{"formula": "GeCl4/a-SiO2 with 4.1 surface OH groups per nm²", "case": "coverage 0.69 × 10¹⁴ cm⁻², molecular state", "xc": "r2SCAN+rVV10", "remark": "this method missed its lab check; one small patch, and a learned potential made the glass; the surface is metastable, as it has a lower form", "energy of adsorption, negative when adsorption is favorable [eV]": -0.63}
{"formula": "Si2H6 on the hydroxylated (111) surface of cubic bixbyite Y2O3, 3.1 bridging OH nm⁻²", "case": "coverage 0.52 × 10¹⁴ cm⁻², molecular state", "xc": "r2SCAN+rVV10", "surface distortion energy [eV]": 0.81, "adsorbate preparation energy [eV]": 2.39, "interaction energy between the deformed adsorbate and the deformed surface [eV]": -4.39, "change in nonlocal dispersion energy on adsorption [eV]": -0.36}
{"formula": "InAs", "case": "Mn_In center", "xc": "r2SCAN+rVV10", "no. of unpaired electrons for defect charge 0": 4, "no. of unpaired electrons for defect charge -1": 5, "local magnetic moment on the Mn atom in charge state 0, within its PAW sphere [Bohr magnetons]": 4.10, "local magnetic moment on the Mn atom in charge state -1, within its PAW sphere [Bohr magnetons]": 4.24}
{"formula": "gas-phase dissociation CrO2H(OiPr)⁻ → CrO2H⁻ + OiPr", "xc": "ωB97M-V//ωB97X-D3(BJ)", "remark": "not checked against measurements; the double hybrid and the other functionals disagree", "dissociation energy at 0 K [eV]": 3.12}
{"formula": "aqueous cleavage of the Si-Cl bond of Si(OSiH3)3-Cl (a cluster model of SiO2 with leftover Cl) by water", "case": "3 additional explicit water molecules, pure water, direct pathway without an adduct", "xc": "ωB97M-V/C-PCM//B3LYP-D4", "remark": "this method missed its lab check", "Gibbs free energy of the reactant complex relative to the separated reactants at 25 °C [kJ mol⁻¹]": 31.5, "free energy of activation for Si–O bond formation with Si–Cl bond cleavage and 2 hydrogen transfers at 25 °C, measured from the isolated reactants [kJ mol⁻¹]": 47.7, "ΔG of the product complex vs. separated reactants (25 °C) [kJ mol⁻¹]": -6.9}
{"formula": "the gas-phase reaction GaH2(NiPr2) → GaH + HNiPr2", "xc": "PBE0-D3(BJ)", "remark": "not checked against measurements", "single-step barrier height in enthalpy at 298 K [kJ mol⁻¹]": 231.1, "entropy of activation at 298 K and 1 bar (one step) [J/(mol K)]": 4}
{"formula": "amorphous InGaZnO4 (cooled at 3 K/ps)", "case": "Ga atom (bonded to 4 O; 3.03 Å from the defect) (the lower in coupling of 2 such) at an O vacancy (charge +2; the missing O was bonded to 1 In, 1 Ga and 1 Zn; nearest metals Zn at 2.3 Å, Zn at 2.8 Å, Ga at 3.0 Å, Ga at 3.0 Å and In at 3.2 Å)", "xc": "HSE06 on r2SCAN geometries", "remark": "such values missed their lab check; a learned potential made the glass", "⁷¹Ga C_Q [MHz]": 11.3}
{"formula": "Pca2_1 ZrO2:Sc with 6.25% Sc on the cation sublattice and 1.56% compensating plus 1.56% uncompensated V_O on the O sublattice", "case": "at zero stress, single quasirandom Zr30Sc2O62 supercell without domain walls, tensor axes: 1 long axis, 3 along P (P = 0 in fluorite)", "xc": "DFT (PBEsol)", "remark": "not checked against measurements", "piezoelectric charge constant d33 [pm/V]": -3.0, "piezoelectric charge constant d31 [pm/V]": -1.1, "piezoelectric charge constant d32 [pm/V]": -2.8, "piezoelectric charge constant d15 [pm/V]": -2.2, "piezoelectric charge constant d24 [pm/V]": 11.0, "effective piezoelectric coefficient d33,f of a clamped film along c [pm/V]": -4.29}
{"formula": "bare, unpassivated (0001) surface of the α polymorph of Al2O3", "case": "W atom (in F4W; bonded to 4 F, and to 3 O of the surface) of reacted WF6 (split into F4W (on Al and O) and 2 × F (on Al)), surface concentration Γ = 0.73 nm⁻²", "xc": "PBEsol ΔSCF on r2SCAN+rVV10 geometries", "remark": "its lab check passed, but had no case like this; its calibration, in a metal, may not carry over; other products may be lower; less sure, as electrons probably drifted into a level that the hole pulls down; functionals disagree widely; less sure for a transition metal in a compound", "E_B(W 4f7/2) (adsorbate-free surface E_vac = 0, calibrated to one experimental line) [eV]": 41.68}
{"formula": "an adlayer of Me-amd on Sc/Si-terminated ScSi(010) (axes c < a < b)", "case": "1.16 nm² cell, Me-amd: N,N'-dimethylacetamidinate", "xc": "rev-vdW-DF2", "work function Φ at 3.4 nm⁻² [eV]": 2.02, "average QTAIM (Bader) charge per adsorbate at 3.4 nm⁻² [e]": -0.75}
{"formula": "gas-phase dissociation HfH(vinyl)3⁺ (rearranged) → Hf(vinyl)3⁺ + H", "xc": "ωB97M-V//ωB97X-D3(BJ)", "remark": "not checked against measurements", "dissociation energy at 0 K [eV]": 2.43}
{"formula": "free pair of neutral oxygen and iron atoms", "case": "spin-polarized (unrestricted), lowest state found", "xc": "scalar-relativistic r2SCAN", "number of spin-up minus spin-down electrons with the atoms 0.125 Å apart": 2, "number of spin-up minus spin-down electrons with the atoms 0.15 Å apart": 2, "number of spin-up minus spin-down electrons with the atoms 0.2 Å apart": 2, "number of spin-up minus spin-down electrons with the atoms 0.25 Å apart": 2, "number of spin-up minus spin-down electrons with the atoms 0.3 Å apart": 2, "number of spin-up minus spin-down electrons with the atoms 0.35 Å apart": 2}
{"formula": "Sn(NH2)⁺ + NH2⁻ channel in the electron-impact ion-pair dissociation of gas-phase Sn(NH2)2", "xc": "PBE0-D3(BJ)//ωB97X-D3(BJ)", "remark": "not checked against measurements", "thermochemical threshold E_th(0 K) [eV]": 9.21}
{"formula": "B/P co-doped amorphous silica (3 B and 2 P per 14 Si, Si28B6P4O75 supercell)", "case": "reaction P=O + H2O → P(OH)-OH of one molecule with one P=O bond, reaction at one representative 1.45 Å bond, the attacked phosphorus lying 1.45, 1.56, 1.57 and 1.61 Å from its four bonded O atoms, the double-bonded oxygen joined to 1 P", "xc": "transition-state theory on r2SCAN+rVV10", "remark": "not checked against measurements; the glass is a bond-switching model; may be several orders of magnitude too high; no tunnelling or back reaction", "log₁₀ k (k in s⁻¹, from the reactant complex, 25 °C)": -11.2, "reaction rate per bond at 25 °C in equilibrium with a gas reservoir at 1 bar (log10 of the value in s⁻¹)": -11.2}
{"formula": "Ni(CH2CHCH2)Cp adsorbed on Si-terminated NiSi2(111)", "xc": "optB88-vdW//rev-vdW-DF2", "remark": "the same calculation in rev-vdW-DF2 missed its lab check", "formation energy (against Ni(CH2CHCH2)Cp(g)) [eV]": -1.84, "formation energy (reference species: Ni(s), CH4(g), H2(g)) [eV]": 7.96}
{"formula": "pristine (110) facet of Mo", "case": "ordered monolayer of the carboxylic acid C11H5F17O2 (R-COOH → RCOO* + ½ H2, R = 1H,1H,2H,2H-perfluorodecyl)", "xc": "rev-vdW-DF2", "remark": "this kind of calculation missed its lab check; at one density or more, a carboxylate has bent over, and binds through its carbon too", "coverage Γ of lowest E per molecule (tested at 2.38, 2.86 and 3.58) [molecules/nm²]": 2.38}
{"formula": "hydrogen interstitial defect in amorphous In-Ga-Zn oxide of metal composition In:Ga:Zn = 3:1:2", "case": "168-atom supercell, sample 7", "xc": "HSE06 (relaxed in HSE06)", "remark": "a learned potential made the glass; the activation energy is too high, to judge by measurements", "minimax barrier for long-range diffusion starting at the lowest-energy site, charge state +1 [eV]": 1.46}
{"formula": "ionizing electron–AcOH collision in the gas phase that yields the CH3CO cation, a neutral OH fragment and 2 free electrons", "case": "parent molecule: acetic acid", "xc": "CCSD(T)//ωB97X-D3(BJ)", "thermochemical threshold E_th(0 K) [eV]": 11.56}
{"formula": "gaseous RhCp(OH2)⁻", "case": "quartet, in loosely held pieces, anion of: aqua(cyclopentadienyl)rhodium", "xc": "ωB97X-D3(BJ)", "shortest rhodium–carbon distance [Å]": 2.319, "r(Rh-O) [Å]": 3.458}
{"formula": "free-standing (011) slab of polar orthorhombic (Pca21) Hf0.5Zr0.5O2 with 3 cation layers", "case": "polarization axis c, Hf/Zr/Hf/Zr plane sequence, bare slab, positive and negative faces refer to the as-cut polarization", "xc": "r2SCAN+rVV10", "remark": "not checked against measurements; the film left that phase as it relaxed, and what it became depends on the search", "average metal–oxygen bond distance for O bonded to 2 cations at the positively poled surface [Å]": 2.02, "mean net Bader charge of O coordinated to 2 metal atoms at the positive polar face [e]": -1.30, "average metal–oxygen bond distance for O bonded to 3 cations at the positively poled surface [Å]": 2.15, "mean net Bader charge of O coordinated to 3 metal atoms at the positive polar face [e]": -1.31}
{"formula": "amorphous In-Ga-Zn oxide (In:Ga:Zn = 1:3:2)", "xc": "r2SCAN meta-GGA", "remark": "a learned potential made the glass", "In–O bond length (mean) [Å]": 2.171, "Ga–O bond length (mean) [Å]": 1.879, "Zn–O bond length (mean) [Å]": 2.010, "average coordination number around In atoms": 5.41, "average coordination number around Ga atoms": 4.24, "average coordination number around Zn atoms": 4.19}
{"formula": "gas-phase reaction HfCpCl3 + Si(NH2)(OSiH3)3 → Hf(NH2)Cl3 + Si(OSiH3)3(cyclo[CHCHCHCHCH])", "case": "second reactant: a molecular model of an amino group on oxide; surface modeled: silicon oxynitride", "xc": "transition-state theory with Eckart tunneling on ωB97M-V//ωB97X-D3(BJ)", "remark": "not checked against measurements; another of the model's groups binds in the highest saddle, which may lie too low", "log10 P_rxn (per collision, T = 100 °C, high-pressure limit)": -23.9, "log10 P_rxn (per collision, T = 200 °C, high-pressure limit)": -20.8, "log10 P_rxn (per collision, T = 300 °C, high-pressure limit)": -18.8, "log10 P_rxn (per collision, T = 400 °C, high-pressure limit)": -17.3}
{"formula": "free-standing (001) slab of polar orthorhombic (Pca21) HfO2 with 6 cation layers", "case": "polarization axis c, 1×2 in-plane supercell with 2 OH⁻ bound to the positively poled face and 2 H⁺ to the negatively poled face, 1 Si replacing Hf per 52 Å² in the latter's outermost cation layer", "xc": "r2SCAN on r2SCAN+rVV10 geometries", "remark": "not checked against measurements; includes a lasting rearrangement of the host", "reaction energy for Si doping from alpha-cristobalite, expelling monoclinic-phase HfO2 [eV per Si]": -0.777}
{"formula": "HfO2(-111) (monoclinic, clean surface)", "case": "recoil ejection of O from the surface, individual trajectory of oxygen recoiling perpendicularly outward from the very top of the slab, initial kinetic energy 10.97 eV, 2 O–Hf bonds to the surface, 0 K, 1.31 nm² cell", "xc": "r2SCAN molecular dynamics", "potential energy gain after 56.59 fs [eV]": 9.18, "potential energy gain after 69.07 fs [eV]": 9.34}
{"formula": "pristine rhodium (111) substrate", "case": "N atom (bonded to 3 H, and to Rh of the surface) of intact adsorbed NH3, surface concentration Γ = 1.01 nm⁻²", "xc": "PBEsol ΔSCF on r2SCAN+rVV10 geometries", "remark": "not checked against measurements", "nitrogen 1s core-electron binding energy shift (ΔCEBE) from N bonded to 3 H in gaseous NH3, after addition of the work function of the surface without adsorbate [eV]": -0.31}
{"formula": "a-InGaZnO (In:Ga:Zn = 3:2:1)", "case": "In atom (neighbours O at 2.04, 2.06, 2.07 and 2.07 Å; nearest metal Ga at 3.27 Å; 5.02 Å from the defect) at an O vacancy (charge +1; the missing O was bonded to 1 In, 1 Ga and 1 Zn; nearest metals Ga at 1.9 Å, Zn at 2.5 Å, In at 2.6 Å, In at 3.1 Å and Ga at 3.4 Å)", "xc": "LAK on r2SCAN geometries", "remark": "not checked against measurements; a learned potential made the glass; it may ionize in a larger cell; the isotropic part lacks core polarization; this form is never the stable one in HSE06", "isotropic ¹¹⁵In HFCC [MHz]": 155, "smallest-magnitude principal value of the ¹¹⁵In hyperfine tensor [MHz]": 151, "principal value of A(¹¹⁵In) with the second-largest magnitude [MHz]": 151, "¹¹⁵In hyperfine coupling tensor principal component (largest in magnitude) [MHz]": 162}
{"formula": "Ru2Al3", "sg": "I4/mmm, no. 139", "case": "Ru_i center", "xc": "r2SCAN meta-GGA", "remark": "not checked against measurements; uses lower magnetic states in which it wasn't relaxed", "effective formation energy at 300 °C and exact stoichiometry [eV]": 6.39}
{"formula": "Σ11 (332)[1-10] symmetric tilt grain boundary in rock-salt TiC", "xc": "RPBE", "remark": "not checked against measurements", "interfacial energy of the grain boundary [J m-2]": 2.032}
{"formula": "aqueous cleavage of the Ge-H bond of GeH(GeH3)2-H (a cluster model of germanium) by HF2⁻ with NH4⁺", "case": "3 extra explicit H2O, [preassociated etchant] = 1 M, direct route, no adduct", "xc": "ωB97M-V/SMD//B3LYP-D4", "remark": "this method missed its lab check; ωB97M-V's barriers for Ge and SiGe are far above those from measured etch rates", "activation free energy at 25 °C (largest rise from the reactants or any earlier minimum) [kJ mol⁻¹]": 131.5, "log10(k_Eyring/s⁻¹) per bond at 25 °C with 1 mol/L pre-associated etchant": -10.2}
{"formula": "dicobalt hexacarbonyl tert-butylacetylene adsorbed on AlN(0001), with NH2 on three in four of the top Al atoms and NH3 on the rest", "case": "coverage 1.00 per nm², intact", "xc": "RPBE-D3//r2SCAN+rVV10", "remark": "not checked against measurements; the slab has an unscreened polarization field", "energy of adsorption, negative when adsorption is favorable [eV]": -0.91}
{"formula": "a 3-layer stack of WSi2N4 in AbBcBbA CaAbAaC AbBcBbA stacking", "case": "sites lettered from the bottom, anions in capitals", "xc": "HSE06 on r2SCAN+rVV10 geometries", "remark": "not checked against measurements", "absolute Γ-point VBM position (referenced to the vacuum above) [eV]": -5.403, "share of the VBM partial charge density in layer 1 from the bottom [%]": 6, "share of the VBM partial charge density in layer 2 from the bottom [%]": 88, "share of the VBM partial charge density in layer 3 from the bottom [%]": 6, "energy of the conduction band bottom at K with the top-side vacuum level set to zero [eV]": -2.825, "share of the CBM partial charge density in layer 1 from the bottom [%]": 50}
{"formula": "a-InGaZnO (In:Ga:Zn = 1:1:2)", "case": "O atom (bonded to 1 In and 2 Zn; 2.78 Å from the defect) at interstitial H (charge -1; as H on metal; nearest metals In at 1.8 Å, In at 1.9 Å, Zn at 2.2 Å, Zn at 2.9 Å and Zn at 3.2 Å)", "xc": "HSE06 on r2SCAN geometries", "remark": "such values missed their lab check; a learned potential made the glass; usually not the lowest form at this charge; includes a lasting rearrangement of the glass; the sign means little, as η is near 1", "¹⁷O quadrupolar coupling constant C_Q [MHz]": -3.40}